DFT results

According to DFT (PBEsol), a neutral Fe vacancy (site 3 of 6) in MnFe9CoPt (P4mm) (24-atom cell, from the pure elements) has a formation energy E_f of 2.48 eV.
According to hybrid DFT (HSE06), zinc telluride (P42/mnm, no. 136) has a length of lattice vector a of 7.489 Å, a unit-cell edge length c of 4.362 Å, a density of 5.240 g/cc, a mean NN distance of 2.640 Å and a closest atom–atom distance of 2.640 Å. In the lab, ZnTe (F-43m) shows a density of 5.7 g/cm³ (300 K).